Formula & System & Theory & Remark & Adsorption Gibbs free energy ΔG_ads(T, p) at T = 200 °C and p = 10 Pa, harmonic approximation [eV] & Adsorption Gibbs free energy ΔG_ads(T, p) at T = 300 °C and p = 10 Pa, harmonic approximation [eV] & Adsorption Gibbs free energy ΔG_ads(T, p) at T = 400 °C and p = 10 Pa, harmonic approximation [eV] \\
\hline
adsorbed C2H6 on Al-terminated NiAl(100) & - & rev-vdW-DF2 & this method missed its lab check on binding energies & 0.72 & 0.90 & 1.07 \\
RuCl3/RuAl(110) with mixed Al/Ru termination & - & rev-vdW-DF2 & this method missed its lab check on binding energies; some starts fell apart, so it may be short-lived & -3.49 & -3.19 & -2.90 \\
NiI2 surface species on NiSi(010) with Ni and Si in the outermost layer (axis lengths b < a < c) & - & optB88-vdW//rev-vdW-DF2 & the same calculation in rev-vdW-DF2 missed its lab check on binding energies & -2.93 & -2.65 & -2.38 \\
Zn(C2H5)2(ads) on Pt(111) & - & optB88-vdW//rev-vdW-DF2 & the same calculation in rev-vdW-DF2 missed its lab check on binding energies; some starts fell apart, so it may be short-lived & -0.43 & -0.18 & 0.06 \\
NHNH(ads) on Rh(100) & - & r²SCAN+rVV10//rev-vdW-DF2 & the same calculation in rev-vdW-DF2 missed its lab check on binding energies & -2.11 & -1.84 & -1.57 \\
adsorbed MoO2Br on the Mo–Si-terminated t-MoSi2(110) surface (t = tetragonal) & - & RPBE//rev-vdW-DF2 & the same calculation in rev-vdW-DF2 missed its lab check on binding energies & -1.64 & -1.34 & -1.05 \\
adsorbed Al(CH3)2Cl on the Al-terminated ZrAl3(110) slab in the D0₂₃ structure & - & optB88-vdW//rev-vdW-DF2 & the same calculation in rev-vdW-DF2 missed its lab check on binding energies; some starts fell apart, so it may be short-lived & -0.05 & 0.22 & 0.50 \\
cyclic fragment cyclo[CH2CH2CH2CH2CH2CH2CH2CH2] adsorbed at the Al/Cu-terminated (101) facet of θ-CuAl2 & - & r²SCAN+rVV10//rev-vdW-DF2 & the same calculation in rev-vdW-DF2 missed its lab check on binding energies & 0.71 & 0.95 & 1.19 \\
MeCpH adsorbed on Hf/N-terminated HfN(100) & MeCpH: 1-methylcyclopentadiene & r²SCAN+rVV10//rev-vdW-DF2 & the same calculation in rev-vdW-DF2 missed its lab check on binding energies & -0.83 & -0.54 & -0.26 \\
cyclo[C(CH3)(SiCl3)CHCHCHCH] adsorbed on Sc/Si-terminated ScSi(010) (axes c < a < b) & - & optB88-vdW//rev-vdW-DF2 & the same calculation in rev-vdW-DF2 missed its lab check on binding energies; some starts fell apart, so it may be short-lived & -0.22 & 0.07 & 0.37 \\
AlH2(Me-amd) adsorbed on Al-terminated Ni2Al3(10-11) & Me-amd: N,N'-dimethylacetamidinate & r²SCAN+rVV10//rev-vdW-DF2 & the same calculation in rev-vdW-DF2 missed its lab check on binding energies & -1.49 & -1.14 & -0.79 \\
CF2O(ads) on Ir(100) & - & rev-vdW-DF2 & this method missed its lab check on binding energies & 0.60 & 0.86 & 1.11 \\